DFT results

alpha-Al<sub>2</sub>O<sub>3</sub> (R-3c), silver on the aluminum site (Ag<sub>Al</sub>), q = -1, S = 1/2, approximately C1 symmetry by PBEsol on HSE06 geometries -> net unpaired spin on all silver atoms combined 0.46 electrons, net unpaired spin on all aluminum atoms combined 0.00 electrons, net unpaired spin on all oxygen atoms combined 0.54 electrons
monoclinic HfO<sub>2</sub>, interstitial silver atom (Ag<sub>i</sub>), q = 0, S = 1/2, approximately C1 symmetry by HSE06 (remark: this charge is never the stable one) -> net unpaired spin on all silver atoms combined 0.22 electrons, net unpaired spin on all hafnium atoms combined 0.39 electrons, net unpaired spin on all oxygen atoms combined 0.39 electrons
wurtzite ZnO (P6<sub>3</sub>mc), pair made of silver on the zinc site and sodium on the zinc site (Ag<sub>Zn</sub>–Na<sub>Zn</sub>), charge state 0, S = 1, approximately Cs symmetry by PBEsol on HSE06 geometries -> net unpaired spin on all silver atoms combined 0.50 electrons, net unpaired spin on all sodium atoms combined 0.00 electrons, net unpaired spin on all oxygen atoms combined 1.31 electrons, net unpaired spin on all zinc atoms combined 0.19 electrons
4H-SiC (P6<sub>3</sub>mc), interstitial silver atom (Ag<sub>i</sub>), 4H, q = 0, S = 1/2, approx. Cs point group by HSE06 (remark: this charge is never the stable one) -> net unpaired spin on all silver atoms combined 0.02 electrons, net unpaired spin on all carbon atoms combined 0.40 electrons, net unpaired spin on all silicon atoms combined 0.59 electrons